Simulation summary

Formula  Space group  Theory  Remark  Formation enthalpy [eV atom⁻¹]  experimental value
HfWO₄  Pnc2  LDA  doubtful: it includes the strain energy of another functional's geometry  -2.88  -
MnPd₂O₄  I4₁/amd  PBE+U  -  -1.06  -
PbTaSbO6  F-43m  PBEsol  -  -1.92  -
K3TaNb2O9  Cm  PBEsol  -  -2.68  -
SrLi₄Se₂Br₂  P4/mmm  PBE  -  -1.49  -
Al₆Pt₃Rh  P3m1  PBEsol  -  -0.96  -
Ni₂PtFe  Cmmm  MACE-MPA-0 (machine-learned potential)  -  -0.09  -
MgSiO₃ ilmenite  -  LDA  doubtful: it includes the strain energy of another functional's geometry  -3.01  formation enthalpy -3.0875 eV/atom (ilmenite, 298 K)